[PBE] B6P (R-3m, rhombohedral): wavenumber of the lowest-lying optical phonon at the Brillouin zone centre (negative if imaginary) = 328.2 cm⁻¹
[PET-OMat-S (machine-learned potential)] CdLi2Pd (Fm-3m, cubic): wavenumber of the lowest-lying optical phonon at the Brillouin zone centre (negative if imaginary) = 86.18 cm⁻¹